{"compound": "gas-phase reaction SiF3(OiPr) → SiF2(OiPr) + F", "method": "PBE0-D3(BJ)", "Si-F bond distance to the departing ligand in the reactant complex [Å]": 1.575, "sum of Wiberg-Mayer bond orders to the leaving ligand": 0.68, "compliance-based force constant of the bond that breaks [N/m]": 580, "Σq_Bader over the atoms of the leaving ligand, reactant state [e]": -0.85, "D_e to unrelaxed fragments [kJ/mol]": 668}
{"compound": "the gas-phase reaction SiF3(acac) → SiF2(acac) + F", "system": "acac: acetylacetonato", "method": "PBE0-D3(BJ)", "Si-F bond distance to the departing ligand in the reactant complex [Å]": 1.612, "sum of Wiberg-Mayer bond orders to the leaving ligand": 0.61, "compliance-based force constant of the bond that breaks [N/m]": 465, "Σq_Bader over the atoms of the leaving ligand, reactant state [e]": -0.85, "D_e to unrelaxed fragments [kJ/mol]": 675}